Simulation summary

compound & symmetry & system & functional & remark & result \\
\hline
clean (111) surface of bixbyite Y$_2$O$_3$ & - & reaction YCl3(DME)* + 3 H* (on O) → Y vacancy holding 3 H + YCl3(DME)(g) (DME = 1,2-dimethoxyethane) at a top Y atom (originally bonded to 5 O), 1.94 nm² cell & rev-vdW-DF2//r²SCAN+rVV10 & not checked against measurements; a state may be metastable & desorption energy of the etch product 5.79 eV \\
HCO adsorbed on Mo(110) precovered with 1.7 C6H6 per nm² & - & 1.75 nm² cell & optB88-vdW//rev-vdW-DF2 & the same calculation in rev-vdW-DF2 missed its lab check on clean surfaces; the clean surface's cell may differ in width & change in adsorption energy from the clean surface (positive if weaker) -0.02 eV \\
cluster of 4 antimony atoms on the otherwise adsorbate-free (110) face of rutile TiO$_2$ & - & unreacted with the surface & r²SCAN+rVV10 & this method missed its lab check; depends on the slab's thickness & energy of the heaped or upright form less the flat-lying form -0.41 eV \\
hydroxylated (101) face of α-cristobalite SiO$_2$ with 4.9 OH nm⁻² present as single silanols & - & band of the C-H stretch of CH2 bonded to C and N (the lower in wavenumber of 2 such; one mode per cell) at the reacting site after the step O-H* + SiMe3(NEt2) → O-SiMe2(NEt2)* + CH4, 1.6 nm² cell & DFT (PBEsol) & the product may have lower forms & mean length of the stretching bonds 1.109 Å \\
amorphous In-Zn-O with In:Zn = 1:3 & - & O atom (neighbours Zn at 1.93 Å (which has 4 O), Zn at 2.01 Å (5 O), In at 2.11 Å (6 O), Zn at 2.23 Å (4 O); 3.99 Å from the defect) at interstitial H (charge -1; as H on metal; nearest metals Zn at 1.5 Å, Zn at 1.8 Å, Zn at 2.1 Å, Zn at 2.7 Å and Zn at 3.1 Å) & HSE06 ΔSCF on r²SCAN geometries & not checked against measurements; a learned potential made the glass; usually not the lowest form at this charge; without the cell's charged background, about 0.2 eV higher per unit of positive charge & core-level O 1s binding-energy shift (relative to its element's mean in the defect-free film) -0.28 eV \\
interstitial Pt in amorphous Ni$_{55}$W$_{45}$ & - & relaxed from the largest voids, mean over sites & r2SCAN meta-GGA & this method missed its lab check; a learned potential made the glass; other atoms move most in some hops; single hops understate the barrier to diffusion & barrier of the easiest single hop 2.27 eV \\
InGaZnO$_4$ glass & - & reaction In-O + HF → In-F + H-O of one molecule with one In-O bond, at one 2.13 Å bond picked as typical, with the attacked In bonded to 6 O, and the leaving O to 1 Ga and 2 In at angles of 98° and 136° to the bond & PBE0-D3(BJ) on r²SCAN+rVV10 geometries & a learned potential made the glass & calculated gap of the cell at Γ (before the molecule comes) 3.24 eV \\
bare Nb(110) & - & ordered monolayer of the phosphonic acid C6H7O3P (R-PO(OH)2 → RPO3H* + ½ H2, R = phenyl), 5.21 molecules per nm², 2 per cell & BEEF-vdW on rev-vdW-DF2 geometries & this kind of calculation missed its lab check; such changes were mostly too negative; a packing that reacted further is lower, so the layer may not last & change in work function on coating -2.54 eV \\
monoclinic HfO$_2$ & - & complex formed by a Ca-for-Hf substitution and a vacant O site, on the O site with 3 Hf neighbours at a mean 2.08 Å, net spin 0 μB at charge +2 and 1 μB at charge +1, in a metastable form at charge +1 & HISS & one charge is never the lowest (negative U); such values missed their lab check & emission width at 0 K (electron capture at charge +2) 0.50 eV \\
ML WSe$_2$ & - & one impact of a neutral 25 eV Ar atom, incident along the normal, on a line that passes 1.12 Å from Se at the top and 1.16 Å from W 1.7 Å below the top, slab at 0 K & PBEsol molecular dynamics & not checked against measurements; one trajectory, not a mean & number of the slab's bonds left broken 0.00 \\
the gas-phase dissociation Ni(Me-amd)2 → Ni(Me-amd) + Me-amd & - & Me-amd: N,N'-dimethylacetamidinato & B2GP-PLYP-D3(BJ)//ωB97X-D3(BJ) & not checked against measurements & bond dissociation energy at 0 K 3.40 eV \\
a-InGaZnO (In:Ga:Zn = 1:3:6) & - & Ga atom (bonded to 5 O; 3.49 Å from the defect) at an O vacancy (charge +2; the missing O was bonded to 4 Zn; nearest metals Zn at 2.1 Å, Zn at 2.6 Å, Zn at 2.8 Å, Zn at 2.9 Å and Ga at 3.5 Å) & r2SCAN meta-GGA & such values missed their lab check; a learned potential made the glass & quadrupole coupling C_Q of ⁷¹Ga -6.5 MHz; field-gradient asymmetry η 0.82 \\
AlH(CH3)2 adsorbed on Al-terminated γ-TiAl(110) precovered with 4.4 N(CH3)2 per nm² & - & 1.37 nm² cell & r²SCAN+rVV10//rev-vdW-DF2 & the same calculation in rev-vdW-DF2 missed its lab check on clean surfaces; the layer rearranges into a higher form than its reference, and a lower one may exist; an adsorbed state may be short-lived; the slab's lower magnetic state isn't used & adsorption energy (negative if bound) -1.04 eV; change in adsorption energy from the clean surface (positive if weaker) 0.77 eV \\
adsorbed Ti atom on free-standing monolayer 2H-WS$_2$ under 2% biaxial compressive strain & - & - & dielectric-dependent range-separated hybrid r²SCAN & such values missed their lab check & transition level above valence band (+2/+1) 0.40 eV; transition level below conduction band (+2/+1) 2.72 eV; transition level relative to the vacuum level (+2/+1) -5.96 eV \\
unsupported (111) nanosheet comprising 6 cationic layers of orthorhombic Pca21-ZrO$_2$ & - & polar axis c, with 1 × (OH⁻ added on the positive face and H⁺ added on the negative face), doped with 2 Gd for Zr and 1 O vacancy per 46 Å² cell, dopants in the outermost cation layer at the polarization's positive face & r²SCAN on r²SCAN+rVV10 geometries & not checked against measurements; includes a lasting rearrangement of the host; sensitive to the arrangement of H & change on doping in the vacuum-level step (polarization's positive face minus polarization's negative face) -0.80 eV \\
β-Si$_3$N$_4$(0001) surface terminated with 6.0 NH$_2$ and 6.0 NH per nm² & - & band of the symmetric Si-N stretch of NH bonded to two Si (mixed with the motion of the slab's own bonds; one mode per cell) at the reacting site after the step N-H* + SiCl4 → N-SiCl3* + HCl, 1.5 nm² cell & r²SCAN+rVV10 & such values missed their lab check in r2SCAN+rVV10; the product may have lower forms; less sure, as it couples to atoms that were held & harmonic wavenumber 769 cm-1; harmonic wavenumber with D in place of H 756 cm-1 \\
otherwise H-passivated Ge(001)-2×1 surface & - & reaction SiH2Cl2(g) → SiH2Cl* + Cl* (dissociative adsorption; SiH2Cl goes to the Ge atom and Cl to the Sn atom) at neighbouring atoms of two dimers in one row (bare Ge and bare Sn), 2.56 nm² cell & HSE06-D3(BJ)//r²SCAN+rVV10 with a ωB97M-V cluster correction & not checked against measurements & adsorption energy before reaction (negative if bound) -0.67 eV; reaction energy (from the separated reactants to the product) -1.84 eV \\
thermal ALD of Cu on the Cu(111) surface from alternating pulses of [CuI]3 and SiH(CH$_3$)$_3$ & - & doses: 10 Pa for 2 s then 100 Pa for 10 s, with 5 s purges & a mean-field microkinetic model on RPBE//rev-vdW-DF2 (worse than guessing on published processes) & this model missed its lab check; growth may be false or begin too cold, as the functionals may put it too far downhill; no growth of Cu & net Cu growth per cycle (100 °C) 0.00 atoms/nm²; net Cu growth per cycle (200 °C) 0.00 atoms/nm² \\
sinoite (Si$_2$N$_2$O) & - & complex formed by a B-for-Si substitution and a N antisite on the O site, in its lowest form at each charge & HSE06 hybrid DFT & the supercell may bias an open shell's anisotropy; not checked against measurements & slope of the formation energy with tensile biaxial strain in the (001) plane (charge +1, Fermi level at the valence band top) -7 meV/%; slope of the formation energy with tensile strain under uniaxial stress along [100] (charge +1, Fermi level at the valence band top) 12 meV/% \\
amorphous Ga-Zn-O with Ga:Zn = 1:1 & - & O atom (bonded to 2 Ga and 1 Zn; 2.37 Å from the defect) at an O vacancy (charge +2; the missing O was bonded to 2 Ga and 1 Zn; nearest metals Ga at 1.8 Å, Zn at 2.5 Å, Ga at 2.6 Å, Ga at 2.7 Å and Ga at 3.4 Å) & LAK on r²SCAN geometries & such values missed their lab check; a learned potential made the glass; includes a lasting rearrangement of the glass & quadrupole coupling C_Q of ¹⁷O 4.76 MHz \\
zinc-blende GaAs & F-43m & Mg on Ga's site next to interstitial H, charge 0, Cs symmetry, atom: the defect's H, with 1 As and 1 Mg as neighbours & r2SCAN meta-GGA & the cell may be too small & on-site force constant (stiffest axis, with all other atoms held) 18.7 eV/Å²; on-site force constant (middle axis, with all other atoms held) 1.30 eV/Å²; on-site force constant (softest axis, with all other atoms held) 0.45 eV/Å²; harmonic zero-point energy with H less that with D 57 meV \\
the aqueous equilibrium [Ce(SO4)(H2O)7]²⁺ + H2O ⇌ [Ce(SO4)(OH)(H2O)7]⁺ + H⁺ & - & ligand, in any protonation state: sulfate & ωB97M-V/C-PCM//B3LYP-D4 with no outer waters and a literature proton hydration energy & the same calculation in ωB97M-V/SMD missed its lab check & pKa at 25 °C -11.4 \\
ordered Hf$_{0.5}$Zr$_{0.5}$O$_2$ & Pc, #7 & complex formed by an Al-for-Hf substitution and a N-for-O substitution, polar orthorhombic phase, Hf and Zr in alternate (001) planes, charge -1, spin 1/2, on the O site with 2 Hf and 1 Zr at a mean 2.11 Å, about C1 symmetry, nucleus: N with 1 Al at 1.97 Å, 1 Hf at 2.23 Å and 1 Zr at 2.25 Å, part of the defect and with the most spin & HSE06 hybrid DFT & this charge is never the stable one & net p spin on the atom (in its PAW sphere) 0.535 electrons \\
HfF4(-111) & - & reaction Hf* + 4 F* + 4 CH3OH(g) → Hf vacancy + Hf(OCH3)4(g) + 4 HF(g) at a top Hf atom (originally bonded to 6 F), 1.78 nm² cell & RPBE//r²SCAN+rVV10 & r2SCAN+rVV10 missed its lab check on which materials etch & overall reaction energy per atom removed 3.26 eV \\